First-principles data

At the transition-state theory on HSE06-D3(BJ)//r²SCAN+rVV10 level, bis(tert-butylimido)bis(dimethylamido)molybdenum adsorbed on a full inhibitor layer of trimethoxy(propyl)silane (bound by Si(nPr)(OMe)3 + H* → SiC5H13O2* + CH4O; 2.8 per nm²), less one molecule per cell, on amorphous SiO2 with 4.1×10¹⁴ OH/cm² (lateral cell area 1.45 nm², under 10 Pa of gas) (remark: not checked against measurements; one patch of a glass that a learned potential made; the slab has a lower form; with estimated vibrations) shows a common logarithm of the fraction of sites occupied by the intact molecule at equilibrium at 250 °C, disregarding reactions of -7.1.
At the transition-state theory on r²SCAN+rVV10 level, MoO2Cl2 adsorbed on a full inhibitor layer of ethanethiol (bound by EtSH + OH* → C2H5S* + H2O; 4.5 per nm²), less one molecule per cell, on amorphous Al2O3 with 7.2×10¹⁴ OH/cm² (lateral cell area 1.11 nm², under 10 Pa of gas) (remark: not checked against measurements; one patch of a glass that a learned potential made; the slab has a lower form; with estimated vibrations) shows a common logarithm of the fraction of sites occupied by the intact molecule at equilibrium at 400 °C, disregarding reactions of -5.3.
According to transition-state theory on rev-vdW-DF2//r²SCAN+rVV10, HfCl4 adsorbed on a full inhibitor layer of hexanethiol (bound by HexSH → C6H13S* + ½ H2; 6.1 per nm²), less one molecule per cell, on bare W(110) (1.48 nm² cell, gas at 10 Pa) (remark: not checked against measurements; the reference layer relaxed to a lower form; with estimated vibrations) has a common logarithm of the fraction of sites occupied by the intact molecule at equilibrium at 250 °C, disregarding reactions of -9.2.
According to transition-state theory on HSE06-D3(BJ)//r²SCAN+rVV10, tetrakis(dimethylamido)titanium adsorbed on amorphous HfO2 with 6.7×10¹⁴ OH/cm² (lateral cell area 1.19 nm², under 10 Pa of gas) (remark: not checked against measurements; includes a rearrangement of the surface; one patch of a glass that a learned potential made) has a common logarithm of the fraction of sites occupied by the intact molecule at equilibrium at 250 °C, disregarding reactions of -3.1.